RPBE//r2SCAN+rVV10 gives the etch step CH2F2(g) → CH2F (on 1 Hf and 1 O) + F (on 1 Hf) (CH2F2 breaking its C-F bond) on bare ($\bar{1}$11) surface of monoclinic HfO$_{2}$ (1.31 nm² supercell) (remark: not checked against measurements) an activation barrier (from the adsorbed state) of 1.14 eV, a transition-state energy (relative to the separated reactants) of 1.22 eV, a reverse barrier of 2.44 eV and an overall barrier (largest rise from any state to a later one) of 1.22 eV.
RPBE//r2SCAN+rVV10 predicts that the reaction GeH2(g) + Cl* → GeH2Cl* (insertion in a surface bond) at a surface Ge atom next to Ge on Cl-covered Si(001)-2×1 (2.36 nm² cell) (remark: not checked against measurements; a barrierless path may exist) has an activation barrier (from the adsorbed state) of 0.04 eV, a transition-state energy (relative to the separated reactants) of 0.23 eV, a reverse barrier of 1.83 eV and an overall barrier (largest rise from any state to a later one) of 0.23 eV.
optB88-vdW//r2SCAN+rVV10 gives the reaction FC6H4NH2 → C6H5FN* + H* (by N-H scission) on bare (0001) face of ruthenium (surface cell area 1.01 nm²) (remark: r2SCAN+rVV10 missed its lab check on barriers) an activation barrier (from the adsorbed state) of 1.00 eV and a transition-state energy (relative to the separated reactants) of -1.62 eV.
rev-vdW-DF2//r2SCAN+rVV10 predicts that the reaction Mo(NtBu)2(NMe2)2 → Mo(NtBu)2(NMe2)* + NMe2* (Mo(NtBu)2(NMe2)2 = bis(tert-butylimido)bis(dimethylamido)molybdenum) at a full inhibitor layer of butanal (bound by butanal → C4H7O* + ½ H2; 5.6 per nm²) on TiN (100), bare (surface cell area 1.78 nm²) (remark: not checked against measurements; from a constrained structure, not a true saddle; its electronic state is in doubt; the inhibitors move aside, over an unknown barrier) has an activation barrier (from the adsorbed state) of 4.89 eV.
r2SCAN+rVV10 gives the reaction Ru(tmm)(CO)3 → RuC7H6O3(CH3)* (in which the surface's Si-C bond parts, with what it took from the surface in brackets; Ru(tmm)(CO)3 = tricarbonyl(trimethylenemethane)ruthenium) on amorphous SiO$_{2}$ slab bearing 4.1 surface Si-CH$_{3}$ groups per nm² (surface cell area 1.45 nm²) (remark: this method missed its lab check on barriers; may include the release of crowding strain; one patch of a glass that a learned potential made; the saddle may be that of another motion; the slab may have a lower form) an activation barrier (from the adsorbed state) of 3.53 eV and a transition-state energy (relative to the separated reactants) of 2.99 eV.
HSE06-D3(BJ)//r2SCAN+rVV10 gives the etch step (*N)SiF3 + H2O(g) + H2O(g) → *NH + H2O(g) + SiF3(OH)(g) (H2O breaking the last Si-N back bond, with a second H2O as the proton's relay; once the site has reacted with 2 HF; the site also has a dative bond) on β-Si$_{3}$N$_{4}$(0001) passivated by 6.0 NH$_{2}$ and 6.0 NH per nm² (1.50 nm² supercell) (remark: r2SCAN+rVV10 missed its lab check on barriers; a higher saddle may lie on the way; other bonds change too; the reference surface relaxed to a lower form) an activation barrier (from the adsorbed state) of 1.15 eV and a transition-state energy (relative to the separated reactants) of 0.05 eV.
rev-vdW-DF2//r2SCAN+rVV10 predicts that the reaction O-H* + Ru(EtCp)(NC4H4) → O-Ru(EtCp)* + pyrrole (Ru(EtCp)(NC4H4) = (ethylcyclopentadienyl)(pyrrolyl)ruthenium) on hydroxylated m-ZrO$_{2}$($\bar{1}$11), bridging OH coverage 4.5 nm⁻² (surface cell area 1.33 nm²) (remark: r2SCAN+rVV10 missed its lab check on barriers; a higher saddle may lie on the way; a lower path may exist) has an activation barrier (from the adsorbed state) of 1.62 eV and a transition-state energy (relative to the separated reactants) of 0.20 eV.
HSE06-D3(BJ)//r2SCAN+rVV10 predicts that the reaction SiH3CH3(g) → SiH2CH3* + H* (dissociative adsorption) at the two atoms of one dimer (bare Ge and bare Ge) on H-terminated Ge(001)-(2×1) except at the reaction site (2.56 nm² supercell) (remark: r2SCAN+rVV10 missed its lab check on barriers) has an activation barrier (from the adsorbed state) of 0.71 eV, a transition-state energy (relative to the separated reactants) of 0.10 eV, a reverse barrier of 1.96 eV and an overall barrier (largest rise from any state to a later one) of 0.71 eV.
HSE06-D3(BJ)//r2SCAN+rVV10 gives the reaction Ru(EtCp)(NC4H4) → C11H12NRu* + H* (by C-H scission; Ru(EtCp)(NC4H4) = (ethylcyclopentadienyl)(pyrrolyl)ruthenium) on model native oxide of Cu: Cu$_{2}$O(100), bridging OH coverage 5.6 per nm² (surface cell area 1.43 nm²) (remark: r2SCAN+rVV10 missed its lab check on barriers) an activation barrier (from the adsorbed state) of 1.74 eV and a transition-state energy (relative to the separated reactants) of 0.46 eV.
ωB97M-V//r2SCAN+rVV10 predicts that the reaction MoO2Cl2 → MoO2Cl* + Cl* (dissociative adsorption) on bare wurtzite ZnO(10-10) (1.34 nm² cell) (remark: r2SCAN+rVV10 missed its lab check on barriers; a lower path may exist) has an activation barrier (from the adsorbed state) of 0.24 eV, a transition-state energy (relative to the separated reactants) of -2.30 eV and a reverse barrier of 0.90 eV.
RPBE//r2SCAN+rVV10 predicts that the reaction CH2* → CH* + H* (decomposition of an adsorbed fragment; the group's H moves to a surface Si atom that is bonded to its site) bridging neighbouring atoms of two dimers in one row (Si and Si) on otherwise clean silicon (001)-(2×1) surface (2.36 nm² supercell) (remark: r2SCAN+rVV10 missed its lab check on barriers; a state with two lone dangling bonds may have a lower, spin-polarized form) has an activation barrier of 1.85 eV and a reverse barrier of 1.15 eV.
HSE06-D3(BJ)//r2SCAN+rVV10 predicts that the reaction MoCp2H2 → MoH(C5H5)2* + H* (MoCp2H2 = bis(cyclopentadienyl)dihydridomolybdenum) on a-Al$_{2}$O$_{3}$ with an OH site density of 7.2 sites/nm² (surface cell area 1.11 nm²) (remark: r2SCAN+rVV10 missed its lab check on barriers; one patch of a glass that a learned potential made; the slab has a lower form) has an activation barrier (from the adsorbed state) of 2.17 eV and a transition-state energy (relative to the separated reactants) of 0.94 eV.
rev-vdW-DF2//r2SCAN+rVV10 predicts that the reaction [C4H4N]* + MoCl5 → Cl* + [C4H4N]MoCl4* at a full inhibitor layer of pyrrole (bound by pyrrole → C4H4N* + ½ H2; 4.6 per nm²) on bare (110) face of molybdenum (surface cell area 1.54 nm²) (remark: not checked against measurements; an unconfirmed saddle; the adsorbed precursor is ionized, so this holds only at about one per cell) has an activation barrier (from the adsorbed state) of 1.47 eV.
rev-vdW-DF2 on r2SCAN+rVV10 geometries predicts that the reaction Si-N + H2O → Si-OH + H-N of one molecule with one Si-N bond in amorphous-phase Hf$_{2}$Si$_{2}$O$_{5}$N$_{2}$ (N bound to 3 Si is displaced from Si with 2 O and 2 N ligands, at a single representative 1.69 Å bond forming Si–N–Si angles of 120° and 151°) (remark: barely checked against measurements; a learned potential made the glass; other bonds change too; probably about 0.2 eV too low, to judge by coupled cluster on molecules; the search is unsure in glasses with a metal; includes the molecule's move from another atom, where it may react more easily; the attacked bond doesn't fully break) has an activation barrier (from the molecule's lowest state beside the bond) of 2.81 eV.
RPBE//r2SCAN+rVV10 gives the reaction WF5* → WF4* + F* (further dissociation; following WF6 → WF5* + F*; the grafted W is bonded to four W of the surface) on W(110) surface, no adsorbates or surface termination groups (1.13 nm² supercell) (remark: not checked against measurements) an activation barrier of 0.31 eV and a reverse barrier of 0.90 eV.
r2SCAN+rVV10 predicts that the etch step *CoCl2 + *Cl → CoCl3(g) (the Co is an adatom, and takes Cl from the terrace) on Co(0001) with 1.2 Cl/nm² on the terrace (0.84 nm² supercell) (remark: not checked against measurements; a higher saddle may lie on the way; the saddle may be that of another motion) has an activation barrier of 0.31 eV and a reverse barrier (from the adsorbed products) of 0.25 eV.